DFT results

Crystal & Space group & Case & Functional & Computed Eg (direct) [eV] \\
\hline
CoCdCsH6 & P312, #149 & under 12 GPa pressure & AM05 & 1.817 \\